DFT results

Task: estimate the DFT-r2SCAN result for monoclinic LiCoTiSe3 (space group #11).
Answer: effective hole mass parallel to b 0.88 m_0, effective mass of holes in a direction inclined at 2° to [101] 1.1 m_0 and effective mass of holes in a direction inclined at 18° to [10−1] 15 m_0

Task: estimate the r2SCAN+U result for orthorhombic LiVPO4 (space group #63).
Answer: effective hole mass parallel to b 9.1 m_0, hole effective mass along the a axis 15 m_0 and c-axis hole effective mass 15 m_0

Task: estimate the r2SCAN+rVV10 result for orthorhombic Na2TlCl5 (space group #63).
Answer: c-axis hole effective mass 0.40 m_0 and effective hole mass parallel to b 11 m_0

Task: estimate the r2SCAN+U+rVV10 result for rhombohedral Cs3ZnMn2Cl9 (space group #160).
Answer: hole effective mass in the ab plane 3.9 m_0